DFT results

DFT (PBEsol) predicts that a ZrPtSi(001) slab (Pnma) (7.5 Å thick layer) has a surface energy per unit area of 2.5 J m⁻². PET-MAD-S 1.6 (machine-learned potential) gives a BeZn3S3Se(11-20) slab (R3m) (3.8 Å thick layer) a surface energy per unit area of 0.4 J m⁻². DFT-LDA predicts that the (10-10) surface of BaTl2 (P63/mmc) (13.6 Å film) (remark: doubtful: it includes the strain energy of another functional's geometry) has a surface energy per unit area of 1.0 J m⁻². DFT-LDA gives a RuRh(100) slab (C2) (9.1 Å thick layer) (remark: doubtful: it includes the strain energy of another functional's geometry) a surface energy per unit area of 3.4 J m⁻². DFT (PBE) predicts that a CoPtSi2(010) slab (Pmc21) (5.9 Å thick layer) (remark: doubtful: it includes the strain energy of another functional's geometry) has a surface energy per unit area of 2.1 J m⁻². DFT (PBE) predicts that a CsCl-type MgRh(110) slab (8.7 Å thick layer) (remark: doubtful: it includes the strain energy of another functional's geometry) has a surface energy per unit area of 1.5 J m⁻². DFT (PBEsol) predicts that a TiTaNbC3(110) slab (I4mm) (8.9 Å thick layer) (remark: doubtful: it includes the strain energy of another functional's geometry) has a surface energy per unit area of 1.8 J m⁻². MACE-MPA-0 (machine-learned potential) gives a PdCd3(111) slab (Pm-3m) (7.2 Å thick layer) a surface energy per unit area of 0.5 J m⁻². DFT (PBE) gives the (100) surface of CoNiGe2 (Pmn21) (6.8 Å film) a surface energy per unit area of 1.6 J m⁻². SevenNet-l3i5 (machine-learned potential) gives the (010) surface of CoV2Se4 (C2/m) (8.3 Å film) a surface energy per unit area of 0.6 J m⁻². revPBE predicts that a silver(111) slab (Fm-3m) (12.0 Å thick layer) (remark: doubtful: it includes the strain energy of another functional's geometry) has a surface energy per unit area of 0.6 J m⁻². In experiments on Ag (Fm-3m), the mean surface energy is 1.14 J/m². MS2 predicts that a lanthanum yttrium oxide(11-20) slab (P3m1) (7.6 Å thick layer) (remark: doubtful: it includes the strain energy of another functional's geometry) has a surface energy per unit area of 1.2 J m⁻². SevenNet-l3i5 (machine-learned potential) gives a HfW5N6(10-10) slab (P-31m) (13.0 Å thick layer) a surface energy per unit area of 2.0 J m⁻². DFT-LDA predicts that a Sc3Ga2N5(100) slab (C2/m) (7.0 Å thick layer) has a surface energy per unit area of 1.8 J m⁻². DFT (PBEsol) predicts that an AlBAs2(11-20) slab (R3m) (5.5 Å thick layer) has a surface energy per unit area of 0.6 J m⁻². DFT (PBEsol) predicts that a Hg2SSe(110) slab (Pmc21) (3.7 Å thick layer) has a surface energy per unit area of 0.2 J m⁻².